{"compound": "tetragonal (P42/nmc) ZrO2 with Se on 3.12% of the anion sites", "system": "Zr32O62Se2 cell at its equilibrium lattice parameters", "method": "r2SCAN+rVV10", "remark": "the tetragonal cell is distorted, and is tetragonal only on average", "Bader charge of Zr (average) [e]": 2.66, "Bader charge of O (average) [e]": -1.34, "Bader charge of Se (average) [e]": -1.01}